Computed values

## α-cristobalite SiO2(101) surface with 4.9 single silanol groups per nm², band of the O-H stretch of OH bonded to Hf (the highest in wavenumber of 3 such; one mode per cell) at the reacting site before the step Hf-O-H* + InMe3 → Hf-O-InMe2* + CH4 (earlier: HfCl4 binds at O-H and loses Cl as HCl, then H2O replaces the grafted group's Cl with OH, releasing HCl (three times)), supercell cross-section 1.6 nm²
r2SCAN+rVV10 results
average bond length for the stretching mode: 0.954 Å
longitudinal Cartesian force constant between the bonded atoms: 53.3 eV/Å²